Simulation summary

Pb4CdSTe4 (space group R-3m) by MS-PBEl -> hole effective mass (harmonic mean over directions) 0.231 mₑ